First-principles data

non-crystalline Si$_3$N$_4$ with 4.3 surface NH$_2$ and 4.3 surface NH per square nanometer, RuO4 adsorbed on a full inhibitor layer of benzenethiol (bound by PhSH + NH2* → C6H5S* + NH3; 3.4 per nm²), 1.16 nm² cell; r2SCAN+rVV10 (remark: one patch of a glass that a learned potential made; the slab has a lower form); shortest O–H distance between the molecule and an inhibitor (O in the molecule, H in the inhibitor) 2.37 Å; height of the precursor's Ru relative to the undisturbed layer's topmost non-H atom 1.2 Å; total Bader charge of the adsorbed molecule -0.12 e
solution-phase Si-Si bond oxidation of SiH$_2$(OH)-SiH$_3$ (Si cluster model, oxidizer: H$_2$O$_2$, solvent: water), 3 further explicit waters, etchant at 1 mol/L, multistep oxidation; ωB97M-V/SMD//B3LYP-D4 (remark: this method missed its lab check); gas-phase electronic contribution to ΔG‡ at 25 °C -26.4 kJ/mol; continuum solvation contribution to the Gibbs energy of activation at 25 °C 64.9 kJ/mol; ZPE correction to the activation free energy at 25 °C 1.8 kJ/mol; thermal enthalpy term in the activation free energy at 25 °C -1.2 kJ/mol; entropic contribution (−TΔS‡) to the Gibbs free energy of activation at 25 °C 50.9 kJ/mol
boron-doped wurtzite Al$_{0.67}$Sc$_{0.33}$N (8.33% of cation sites), (0001) film at +1% biaxial strain, one quasi-random Al28Sc16B4N48 cell; r2SCAN+rVV10 (remark: this method missed its lab check); ε$_∞$ perpendicular to c 5.13; ε$_∞$ parallel to c 5.39
cubic Rh in Fm$\bar{3}$m, #225, isolated 0.4 nm thick (110) slab, 3 atomic layers, 300 K, current along [1-10]; r2SCAN meta-GGA (remark: not checked against measurements; magnetic here, unlike the bulk, perhaps spuriously; functionals differ widely on its moments); G$_{ball}$/W 10.0 G₀/nm; ballistic Landauer conductance per cross-sectional area G/A 1.93 ×10¹⁵ S/m²; ballistic conductance per unit area relative to bulk 0.834; CRTA conductivity divided by the bulk value at identical τ 0.707; relative contribution of the majority spin channel to the total ballistic conductance 54 %
CaGe2 in P63mc, r2SCAN structure; HSE06 + Boltzmann transport with a constant mean free path (remark: not checked against measurements); relative resistivity change in a transverse magnetic field (orbital effect, averaged over three axes, B times mean free path of 100 T nm) 2.2 %; relative resistivity change in a transverse magnetic field (orbital effect, averaged over three axes, B times mean free path of 1000 T nm) 120 %; longitudinal orbital MR (three-axis average, field × mean free path = 100 T nm) 0.53 %; longitudinal orbital MR (three-axis average, field × mean free path = 1000 T nm) 11 %
the reaction Al(CH3)2F* → Al(CH3)F* + CH3* on Al/Rh-terminated RhAl(110); RPBE//rev-vdW-DF2 (remark: this method puts whole depositions too far uphill); Δ$_r$E for separately adsorbed species -0.13 eV
pair of neutral Co and Ge atoms in vacuum, lowest electronic state found, relative to the separate atoms; scalar-relativistic MP2 (remark: not checked against measurements); pair interaction energy at an interatomic distance of 0.25 Å 9014.1 eV; pair interaction energy at an interatomic distance of 0.8 Å 261.9 eV; pair interaction energy at an interatomic distance of 0.9 Å 157.6 eV; pair interaction energy at an interatomic distance of 1.1 Å 53.85 eV
monoclinic HfO$_2$, N$_{\mathrm{i}}$, net spin 0 μB at charge +3 and 1 μB at charge +2; HISS (remark: the host also self-traps holes; such barriers missed their lab check, and real ones can be far lower); E$_b$,p (classical, CC diagram, q = +2 before capture) 0.01 eV; ΔE$_b$ for h⁺ capture (Marcus), initial charge state +2 0.01 eV